{"formula": "Si₂H₆ on amorphous HfO₂ with fluorine at 6.7 per nm²", "case": "adsorbed without dissociation, 0.84/nm²", "xc": "r2SCAN+rVV10", "remark": "one small patch, and a learned potential made the glass; the surface is metastable, as it has a lower form", "shortest bond from adsorbate H to surface Hf [Å]": 2.27, "largest change in Si-H bond length on adsorption [Å]": 0.014, "largest change in Si-Si bond length on adsorption [Å]": 0.007}